Calculations on the initial uptake of bis(ethylcyclopentadienyl)ruthenium after the inhibitor butanal (100 Pa; a full layer wherever it stays) on bare Ru(0001) versus methylated amorphous SiO2 (a model of SiOCH), with 2.8 Si-CH3 and 1.4 OH per nm² (precursor at 10 Pa) with transition-state theory on r2SCAN+rVV10 (no better than guessing on published processes) (remark: this method missed its lab check on sticking probabilities; first steps on ideal surfaces, not a film's selectivity; one patch of a glass that a learned potential made; the slab may have a lower form; this approach missed its lab check on selectivity; uptake on Ru(0001) is rough; uptake on SiOCH may be too high) yield a log10 of the uptake rate ratio of Ru(0001) to SiOCH at 250 °C of 7.5 and a log10 of the uptake rate ratio of Ru(0001) to SiOCH at 350 °C of 5.4.